Computed values

| compound | space group | case | functional | remark | result |
|---|---|---|---|---|---|
| Zr₅TiN₆ | C2/m, monoclinic | - | DFT-r2SCAN | - | density of states N(E) averaged over approximately EF ± 0.4 eV 0.376 states/eV per atom |
| LaAuIn₅ | P4/mmm, tetragonal | Al dopant on an In site (Al_In) (12-fold site), 1 out of 20 | DFT-HSE06 | - | density of states N(E) averaged over approximately EF ± 0.4 eV 0.369 states/eV per atom |
| LiCa₂RuO₆ | P2₁/c, monoclinic | neutral Ru-on-Li antisite (Ru_Li), 40-site supercell | BLYP | - | density of states N(E) averaged over approximately EF ± 0.4 eV 0.481 states/eV per atom; spin polarisation of the electronic states near the Fermi level 39.46 %; net spin magnetisation per cell 7.847 Bohr magnetons; maximum site-projected spin moment 1.103 Bohr magnetons |
| NbMo5PtAg | Pmm2 | neutral Mo-on-Ag antisite, 32-atom cell | HSE12 | - | density of states N(E) averaged over approximately EF ± 0.4 eV 0.663 states/eV per atom |
| ZrSiP₂ | P1, triclinic | Te dopant on a P site (Te_P) (next to 1 Si), 1 out of 14 | DFT-PBEsol | - | density of states N(E) averaged over approximately EF ± 0.4 eV 0.232 states/eV per atom |
| Y₂PdAuAl₄ | Amm2, orthorhombic | - | DFT-HSE06 | - | density of states N(E) averaged over approximately EF ± 0.4 eV 0.212 states/eV per atom |
| HfSnPt₂Se₈ | P-1, triclinic | Sb dopant on a Sn site (Sb_Sn), 1 out of 4 | rVV10 | - | density of states N(E) averaged over approximately EF ± 0.4 eV 0.247 states/eV per atom |
| Sc4ZnS2 | Cmcm | neutral Sc vacancy (next to 2 S and 2 Zn), 28-atom cell | DFT-PBEsol | doubtful: it relaxed to a cell whose proportions differ from the given one's by over 8% | density of states N(E) averaged over approximately EF ± 0.4 eV 0.698 states/eV per atom |
| InGaB₂P₄ | Amm2, orthorhombic | Pb dopant on an In site (Pb_In), 1 out of 4 | DFT-PBEsol | - | density of states N(E) averaged over approximately EF ± 0.4 eV 0.160 states/eV per atom |
| Cu₃BiS₄ | Pmn2₁, orthorhombic | - | BEEF-vdW | - | density of states N(E) averaged over approximately EF ± 0.4 eV 0.670 states/eV per atom |
| W₂MoAl₈ | C2/m, monoclinic | In dopant on an Al site (In_Al) (next to 7 Al and 5 W), 1 out of 24 | DFT-PBEsol | doubtful: the average over energy may be far from the value at the Fermi level itself, and can even change the other way | density of states N(E) averaged over approximately EF ± 0.4 eV 0.220 states/eV per atom |
| CuCN₂ | Cmcm, orthorhombic | isolated sheet, 1L | rev-vdW-DF2 | - | density of states N(E) averaged over approximately EF ± 0.4 eV 0.431 states/eV per atom |
| SrLa₃Rh₈ | R3m, rhombohedral | - | r²SCAN+SOC | - | density of states N(E) averaged over approximately EF ± 0.4 eV 0.769 states/eV per atom |
| YPt₂Cu | P4/mmm, tetragonal | neutral Y-on-Pt antisite (Y_Pt), 32-site supercell | DFT-PBEsol | - | density of states N(E) averaged over approximately EF ± 0.4 eV 0.292 states/eV per atom |
| Sr2Au | I4/mcm | Li substituting for Au, 1 in 8 | DFT-PBEsol | - | density of states N(E) averaged over approximately EF ± 0.4 eV 0.811 states/eV per atom |
| C16 Al₂Cu | - | Li dopant on an Al site (Li_Al), 3.12% Li doping | DFT-PBEsol | - | density of states N(E) averaged over approximately EF ± 0.4 eV 0.335 states/eV per atom |
| Hf4AlP | I422 | Zr substituting for Hf, 1 in 16 | r²SCAN+SOC | - | density of states N(E) averaged over approximately EF ± 0.4 eV 0.430 states/eV per atom |
| Hf₅Se₄ | I4/m, tetragonal | neutral vacant Hf site (Va_Hf) (12-fold site), 27-site supercell | DFT-PBEsol | - | density of states N(E) averaged over approximately EF ± 0.4 eV 0.513 states/eV per atom |
| BaCaNi₂Si₂ | P4mm, tetragonal | Lu dopant on a Ba site (Lu_Ba), 1 out of 4 | vdW-DF | doubtful: it relaxed to a cell whose proportions differ from the given one's by over 8% | density of states N(E) averaged over approximately EF ± 0.4 eV 0.776 states/eV per atom |
| Sc3Se | Pnma | neutral Sc interstitial, 32-atom cell | SCAN+rVV10 | - | density of states N(E) averaged over approximately EF ± 0.4 eV 0.911 states/eV per atom |
| Nb₂WReSe₈ | Pmm2, orthorhombic | - | DFT-HSE06 | - | density of states N(E) averaged over approximately EF ± 0.4 eV 0.239 states/eV per atom; spin polarisation of the electronic states near the Fermi level -42.06 %; maximum site-projected spin moment 0.558 Bohr magnetons |
| La₂Al₄SnSi₃ | Amm2, orthorhombic | - | DFT-PBEsol | - | density of states N(E) averaged over approximately EF ± 0.4 eV 0.553 states/eV per atom; Γ-point frequency of the computational cell's topmost phonon branch 358.5 cm⁻¹; ΔE_mix vs. I4/mmm LaAl₂Si₂ and I4/mmm LaAl₂Sn₂ 19.76 meV per atom |
| Yb2Pd2In | P4/mbm | - | HSEsol | - | density of states N(E) averaged over approximately EF ± 0.4 eV 0.373 states/eV per atom |
| Pd9NiIn2 | P4/mmm | Cu substituting for Pd (site 3 of 4), 1 in 18 | TM | - | density of states N(E) averaged over approximately EF ± 0.4 eV 0.897 states/eV per atom |
| Ca3Cu2Al7 | C2/m | Fe substituting for Cu, 1 in 6 | DFT-r2SCAN | - | density of states N(E) averaged over approximately EF ± 0.4 eV 0.395 states/eV per atom; spin polarisation of the electronic states near the Fermi level -7.82 %; net spin magnetisation per cell 2.731 Bohr magnetons; maximum site-projected spin moment 2.633 Bohr magnetons |
| Ni₅Pd₃Au₆Al₂ | C2, monoclinic | - | SG4 | doubtful: the average over energy may be far from the value at the Fermi level itself, and can even change the other way | density of states N(E) averaged over approximately EF ± 0.4 eV 0.763 states/eV per atom |
| In₂Ga₅GeP₂Sb₆ | P1, triclinic | distant pair | r²SCAN+SOC | - | density of states N(E) averaged over approximately EF ± 0.4 eV 0.143 states/eV per atom |
| inverse Heusler Fe₂CoGe | - | Rh dopant on a Fe site (Rh_Fe) (next to 4 Fe and 4 Ge), 1 out of 16 | DFT-PBEsol | - | density of states N(E) averaged over approximately EF ± 0.4 eV 0.628 states/eV per atom; spin polarisation of the electronic states near the Fermi level -9.29 %; net spin magnetisation per cell 40.55 Bohr magnetons; maximum site-projected spin moment 2.713 Bohr magnetons |
| LaPd6Bi | P4/mmm | Sn substituting for Bi, 1 in 4 | DFT-HSE06 | - | density of states N(E) averaged over approximately EF ± 0.4 eV 0.271 states/eV per atom |
| WTiO₄ | I-4m2, tetragonal | - | DFT (LDA) | doubtful: a reported test of magnetic order or of stability may not show what is said of it | density of states N(E) averaged over approximately EF ± 0.4 eV 0.334 states/eV per atom |
| CaAgAl6 | P4/mmm | neutral Al vacancy (4-fold site), 32-atom cell | DFT-HSE06 | - | density of states N(E) averaged over approximately EF ± 0.4 eV 0.242 states/eV per atom |
| TaTiMoAl₈Ni | P3m1, trigonal | - | DFT (LDA) | - | density of states N(E) averaged over approximately EF ± 0.4 eV 0.440 states/eV per atom |